- rhombohedral ZnGeTe2 in R3m, #160: DFT-LDA formation energy per atom -0.16 eV atom⁻¹
- RuPdZnGa in F-43m: HSE06 hybrid DFT (remark: doubtful: it includes the strain energy of another functional's geometry) formation energy per atom -0.54 eV atom⁻¹